Calculated properties

crystal & space group & observed & theory & computed energy gap [eV] \\
\hline
TiMgO$_{3}$ & P4mm, no. 99 & TiMgO3 (geikielite, R-3): band gap = 3.7 eV & HSE06 & 4.7 \\
Zn$_{2}$MgCa$_{3}$N$_{2}$As$_{2}$ & Pm, no. 6 & - & LDA & 0.4 \\